tetragonal NbCo₄Te₄ (I4/m, No. 87), without spin polarization
functional: r²SCAN
theoretical density: 8.15 g cm⁻³
cohesive energy of the solid: 3.78 eV atom⁻¹
density of states at the Fermi level: 1.071 per eV per atom

orthorhombic Fe₃VB₄ (Pmmn, No. 59)
functional: r²SCAN
theoretical density: 6.55 g cm⁻³
formation energy with respect to competing phases: 31 meV atom⁻¹
cohesive energy of the solid: 5.85 eV atom⁻¹
density of states at the Fermi level: 0.42 per eV per atom